Calculated properties

Q: What does r2SCAN ΔSCF on r2SCAN+rVV10 geometries give for a surface Ru atom (bonded to O and 9 Ru, and to C of the adsorbate; 1.0 Å below the adsorbate-free surface's top heavy atom; one of 2 alike) beside intact adsorbed RuCpEt(CO)2 on Ru(0001) surface with a 1/4 ML p(2×2) oxygen adlayer in hcp hollow sites (surface concentration Γ = 0.99 nm⁻²) (remark: its lab check passed, but had no case like this; at best metastable, as a reacted form is lower)?
A: The EB(Ru 3d5/2) (EF = 0, calibrated to one experimental line) is 280.14 eV, the Ru 3d5/2 chemical shift referenced to the substrate's own Ru 3d5/2 line is 0.14 eV, the initial-state contribution to the Ru 3d5/2 core-level shift relative to the substrate peak is 0.18 eV and the final-state contribution to the Ru 3d5/2 core-level shift relative to the substrate peak is -0.04 eV.

Q: What does r2SCAN+rVV10 give for a freestanding (001)-oriented HfO2 thin film 3 cation layers thick, cut from the ferroelectric orthorhombic Pca2_1 phase (spontaneous polarization along c, positive termination takes up 1 OH⁻ and negative termination 1 H⁺, both per 26 Å²) (remark: not checked against measurements)?
A: The surface energy per unit area (mean of both faces, relative to the crystal and free H2O at 0 K) is 1.55 J m-2, the relative energy ΔE taking the bulk m-phase (P21/c) and isolated H2O at 0 K as zero is 888.9 meV per cation, the E(parent bulk) − E(monoclinic P21/c bulk) is 44.8 meV per cation and the total-energy change per pair of compensating surface charges, relative to the bare film, with H2O consumed (negative if favored) is -3.745 eV.

Task: estimate the DFT-PBEsol result for titanium-doped ZrO2 in the polar Pca2_1 phase, Ti on 9.38% of cation sites (fully relaxed, single Zr29Ti3O64 SQS) (remark: not checked against measurements).
Answer: arithmetic mean of the Voigt and Reuss bulk moduli 155 GPa and Hill average of the shear modulus, μH 93 GPa

Task: estimate the ωB97X-D3(BJ) result for gaseous SnCl2(CO)⁻ (doublet, in loosely held pieces, anion of: carbonyldichlorotin).
Answer: minimum Sn-Cl distance 2.484 Å and Sn-C internuclear distance 4.040 Å

Q: What does PBEsol on HSE06 geometries give for an O vacancy with added H (charge +2; spin moment 1 μB; 1.4 Å into the amorphous InGaZnO4 from the interface; nearest its centre are H at 0.0 Å, O at 1.0 Å and O at 2.5 Å) in a stack of amorphous SiO2 on amorphous InGaZnO4 (remark: atoms' shifts narrowly missed their lab check; one small model of the interface; includes a wider rearrangement of the stack; atoms move off their sites; the passivant doesn't stay bonded at the defect)?
A: The defect-induced initial-state O 1s binding-energy shift for one atom 2.8 Å from the defect center (lower-valued of 2 site types at that distance) is -0.02 eV, the initial-state O 1s BE shift due to the defect for the atom with the higher of 2 distinct values 2.8 Å from its center is 0.41 eV, the initial-state shift in the 2p binding energy of one zinc atom caused by the defect centered 3.1 Å away is -0.01 eV, the initial-state shift in the 1s binding energy of one oxygen atom caused by the defect centered 3.1 Å away is 0.04 eV, the initial-state shift in the 2p binding energy of one gallium atom caused by the defect centered 3.2 Å away is 0.25 eV and the defect-induced initial-state O 1s binding-energy shift for one atom 3.3 Å from the defect center (lower-valued of 2 site types at that distance) is 0.37 eV.

Task: estimate the DD-PBE0 on r2SCAN+rVV10 geometries result for rutile TiO2 ((110) film at +3% biaxial strain, space group Ima2) (remark: not checked against measurements).
Answer: theoretical bandgap 3.20 eV

Q: What does r2SCAN ΔSCF give for an In atom (with a share of the trapped electrons; neighbours O at 2.07, 2.10 and 2.36 Å; nearest metal In at 2.93 Å; 1.79 Å from the defect) at an O vacancy holding one H (charge -1; as H on metal; the missing O was bonded to 2 In and 1 Zn; nearest metals In at 1.8 Å, In at 1.8 Å, Zn at 2.0 Å, Ga at 3.0 Å and Ga at 3.4 Å) in melt-quenched amorphous InGaZnO4 (quench rate 3 K/ps) (remark: not checked against measurements; a learned potential made the glass; metals trap two of the electrons, and in HSE06 such forms are almost never as stable as charge +1; without the cell's charged background, about 0.2 eV higher per unit of positive charge)?
A: The indium 3d core-level binding energy minus its mean value in the film without defects is -0.50 eV.

Task: estimate the harmonic transition-state theory on rev-vdW-DF2 result for NO* dissociation to N* and O* on the Si-terminated CoSi2(111) surface (remark: this method missed its lab check on barriers).
Answer: log10 k_fwd (s⁻¹) at 200 °C 8.0, log10 k_fwd (s⁻¹) at 300 °C 8.9 and log10 k_fwd (s⁻¹) at 400 °C 9.5

Task: estimate the DFT (LDA) result for wurtzite AlN with 16.7% Sb on the cation sublattice (no applied stress, one quasirandom Al40Sb8N48 supercell, single-domain homogeneous reversal by way of the h-BN-type structure) (remark: not checked against measurements).
Answer: energy of the switched state relative to the initial state, with the dopant sites unchanged -4.8 meV per formula unit

Q: What does rev-vdW-DF2 give for substitutional Nb on the W site next to Se vacancy in freestanding 2H-WSe2 monolayer?
A: The equilibrium charge state at midgap is -1 e.

Task: estimate the DD-r2SCAN result for the F–Li complex (F_i–Li_Ga) in wurtzite gallium nitride [No. 186] (most stable geometry for each charge state) (remark: not checked against measurements).
Answer: relaxation volume in charge state -1 with the Fermi level at the valence band maximum 8.9 Å^3, Ω_rel for q = -1 with EF at the conduction-band minimum 2.8 Å^3, change in formation energy per unit tensile biaxial strain in the (001) plane for charge state -1 with the Fermi level at the valence band maximum -49 meV/%, minimum ∂E_form/∂ε over orientations, uniaxial tension along [100] with lateral relaxation, charge state -1, Fermi level at Ev -22 meV/% and max ∂E_form/∂ε for [100] uniaxial stress, tension positive, maximum taken over orientations, charge state q = -1, εF = VBM -6 meV/%

Q: What does ωB97X-D3(BJ) give for gaseous GaMe(NCO)⁺ (singlet, cation of: (isocyanato)(methyl)gallium)?
A: The ZPVE is 1.359 eV and the maximum harmonic wavenumber ν̃_max is 3186 cm⁻¹.

Q: What does detailed balance with unit sticking on RPBE//rev-vdW-DF2 give for CH2NH on the Si-terminated (110) surface of Mo5Si3 (remark: the same calculation in rev-vdW-DF2 missed its lab check on binding energies)?
A: The log10 of the rate constant for desorption in s⁻¹ at 200 °C is 4.4, the log10 of the rate constant for desorption in s⁻¹ at 300 °C is 6.8 and the log10 of the rate constant for desorption in s⁻¹ at 400 °C is 8.4.

Q: What does DFT-r2SCAN give for one additional Al atom in an H-free amorphous SiOC network with 9% C (defect charge +3, energetically preferred site of each cell, arithmetic mean over cells) (remark: this method missed its lab check; the glass is a bond-switching model)?
A: The NN distance around Al is 1.73 Å.

Q: What does transition-state theory on PBE0-D3(BJ) give for the gas-phase reaction SnMe3(NEtMe) → SnHMe3 + MeN=CHMe (remark: not checked against measurements)?
A: The log10 of the high-pressure-limit rate constant in s⁻¹ at 200 °C is -13.1, the log10 of the high-pressure-limit rate constant in s⁻¹ at 300 °C is -8.5 and the log10 of the high-pressure-limit rate constant in s⁻¹ at 400 °C is -5.2.

Task: estimate the ωB97M-V//ωB97X-D3(BJ) result for dissociative electron ionisation of an isolated CFClI molecule into CClI⁺, atomic fluorine and 2 outgoing electrons (remark: not checked against measurements).
Answer: thermodynamic threshold (T = 0 K) 12.89 eV